TaPd2 [Immm] was studied in DFT (PBEsol), where its calculated VBM–CBM gap equals 0.0 eV.
Within PET-OMAD-S (machine-learned potential), tetragonal scandium copper arsenide ScCuAs2 [P4/nmm] is found to have a volume per atom of 16 Å^3/atom.